Computed values

one HCl molecule on free-standing graphene with a six-atom hole (one ring) whose 6 rim atoms are replaced by O, in its physisorption well; r2SCAN+rVV10; perpendicular distance d of the centre of mass from the sheet's central plane: 2.22 Å; radial distance of the mass center from the surface normal through the defect center: 0.07 Å; angle between the line from the molecule's Cl to its H and the normal that points away from the sheet: 174 degrees; net Bader charge on the molecule: 0.01 e; shortest interatomic distance between the molecule's hydrogen and the sheet's oxygen: 2.82 Å; shortest interatomic distance between the molecule's chlorine and the sheet's oxygen: 3.57 Å